| formula | symmetry | system | method | result |
|---|---|---|---|---|
| triclinic C10H14O4Pt | P-1 | (001) biaxial strain, ε = -0.5% | rVV10 | elastic strain energy 0.049 meV per atom; mean biaxial stress (tension positive) -0.165 GPa |
| Mg2CdZnO4 | Pm | - | DFT-PBEsol | average electron effective mass 0.24 mₑ |
| tetragonal AsB2P | I-42d | uniaxial ε_[001] = +1.6%, ε_⊥ = 0 | DD-RSH-CAM | calculated lowest direct bandgap 2.131 eV |
| hexagonal MgSnZn | P63/mmc | - | PET-OMat-S (machine-learned potential) | mean atomic volume 21.2 Å³ per atom |
| Zr3HfO8 | Pmm2 | +3% shear strain between [100] and [010] | DFT-PBEsol | static dielectric constant ε_0 53.7 |
| Ni2Pd4Co3In3 | P3m1 | - | vdW-DF-C09 | near-Fermi-level density of states (DOS, window half-width ≈ 0.4 eV) 1.161 states/eV per atom; spin polarisation near the Fermi level -57.93 %; maximum site-projected spin moment 1.765 Bohr magnetons |
| hexagonal CsGdS2 | P63/mmc | - | DSH | calculated band gap E_g 3.46 eV |
| wurtzite MgTe | - | under +1.8% shear between [1-100] and [11-20] | r2SCAN+rVV10 | direction-averaged hole mass m_h (harmonic mean) 0.500 mₑ; elastic strain energy 0.420 meV per atom; shear stress τ 0.224 GPa |